Computed values

Task: estimate the DFT-r2SCAN result for a neutral Ni vacancy (next to 3 Ge and 3 Ni) in Sr2Ni4GeSi (space group P-3m1) (32-atom cell).
Answer: mean outward displacement of first-shell atoms from the defect site -0.005 Å and largest atomic shift in the host crystal 0.136 Å

Task: estimate the DFT-HSE06 result for the neutral point defect V_Al (site 3 of 5) in ordered AlP₀.₈Sb₀.₂ (space group Cm) (50-atom cell).
Answer: mean outward displacement of first-shell atoms from the defect site -0.472 Å and largest atomic shift in the host crystal 1.940 Å